DFT results

Compound; Case; Method; Remark; E_seg relative to a substitutional site in bulk CuAl2 (negative if bound) [eV]
Si-for-Cu substitution at the Σ5 (310)[001] STGB of θ-CuAl2; solute in place of a boundary-plane Cu atom, 1 per 0.91 nm²; r2SCAN; not checked against measurements; 0.10